Calculated properties

[r2SCAN meta-GGA] MgRu30Zn4Si (space group C2/m, #12) (remark: the magnetic order is undecided): net magnetization = 0.01 μB per atom
[r2SCAN+rVV10] SrCaNCl (space group Imma, #74): net magnetization = 0.00 μB per atom
[r2SCAN meta-GGA] Mg8Hg4Ti8O11 (space group R-3m, #166): net magnetization = 0.00 μB per atom
[OFR2] TiAg3 (space group P63/mmc, #194): net magnetization = 0.00 μB per atom
[r2SCAN+rVV10] Al2AsSCl (space group Pmm2, #25): net magnetization = 0.00 μB per atom
[r2SCAN+rVV10] TlGeCl3 (space group P212121, #19): net magnetization = 0.00 μB per atom
[r2SCAN meta-GGA] Na2Mo3Te4 (space group P-1, #2): net magnetization = 0.00 μB per atom
[r2SCAN meta-GGA] CuSbF6 (space group R-3, #148): net magnetization = 0.00 μB per atom
[r2SCAN+rVV10] Ba3BiO5 (space group P-1, #2): net magnetization = 0.00 μB per atom
[DFT (PBEsol)] HfGe2 (space group P6222): net magnetization = 0.00 μB per atom
[r2SCAN meta-GGA] GeSi2 (space group Cmcm, #63): net magnetization = 0.00 μB per atom
[r2SCAN meta-GGA] Y2CuPaO6 (space group R-3m): net magnetization = 0.00 μB per atom
[r2SCAN+D4] Ra2S (space group P-3m1): net magnetization = 0.00 μB per atom
[r2SCAN meta-GGA] Cs11KMg2Ge16 (space group P21, #4): net magnetization = 0.00 μB per atom
[r2SCAN meta-GGA] GaZr2AsS2 (space group P-4m2, #115): net magnetization = 0.00 μB per atom
[r2SCAN meta-GGA] K2CdSiO4 (space group I-4, #82): net magnetization = 0.00 μB per atom
[r2SCAN+rVV10] Cs2SiCl4 (space group Pnma, #62): net magnetization = 0.00 μB per atom
[r2SCAN+U+rVV10] LiV2SbOF14 (space group Cc, #9): net magnetization = 0.00 μB per atom
[r2SCAN meta-GGA] TiB3O6 (space group C2/m, #12): net magnetization = 0.00 μB per atom
[r2SCAN meta-GGA] Sr2BeMnO5 (space group Imma, #74): net magnetization = 0.00 μB per atom
[r2SCAN+rVV10] Ti2Nb2S5 (space group P63/mmc, #194): net magnetization = 0.00 μB per atom
[r2SCAN+rVV10] monoclinic MnSb2S4: net magnetization = 0.00 μB per atom
[r2SCAN meta-GGA] WMo2GaSi5 (space group P1): net magnetization = 0.00 μB per atom
[r2SCAN+rVV10] Tl2WO4 (space group P-1, #2): net magnetization = 0.00 μB per atom